r²SCAN predicts that La5AgSn3 in P63/mcm has a 5d-projected electron count per La site in the occupied bands of 2.1, a barycentre of the filled part of the La 5d band referenced to the Fermi energy of -1.54 eV, a 4f-projected electron count per La site in the occupied bands of 0.1, a barycentre of the filled part of the La 4f band referenced to the Fermi energy of -1.11 eV, a 4d-projected electron count per Ag site in the occupied bands of 9.8 and a barycentre of the filled part of the Ag 4d band referenced to the Fermi energy of -5.07 eV.
r²SCAN predicts that Mg14SiBi in Amm2 has a 3p-projected electron count per Si site in the occupied bands of 3.7, a barycentre of the filled part of the Si 3p band referenced to the Fermi energy of -2.80 eV, a 6s-projected electron count per Bi site in the occupied bands of 1.9, a barycentre of the filled part of the Bi 6s band referenced to the Fermi energy of -11.48 eV, a 6p-projected electron count per Bi site in the occupied bands of 4.3 and a barycentre of the filled part of the Bi 6p band referenced to the Fermi energy of -3.53 eV.
r2SCAN+rVV10 predicts that Cs4H2ClF in Imma has a 5p-projected electron count per Cs site in the occupied bands of 6.0, a DOS-weighted average of E − E_VBM over occupied Cs 5p states of -8.10 eV, a 1s-projected electron count per H site in the occupied bands of 1.6, a DOS-weighted average of E − E_VBM over occupied H 1s states of -0.24 eV, a 3p-projected electron count per Cl site in the occupied bands of 5.8 and a DOS-weighted average of E − E_VBM over occupied Cl 3p states of -2.75 eV.
r²SCAN predicts that LaRuGa4 in Pmma has a 4s-projected electron count per Ga site in the occupied bands of 1.1, a barycentre of the filled part of the Ga 4s band referenced to the Fermi energy of -6.29 eV, a 4p-projected electron count per Ga site in the occupied bands of 2.0 and a barycentre of the filled part of the Ga 4p band referenced to the Fermi energy of -3.18 eV.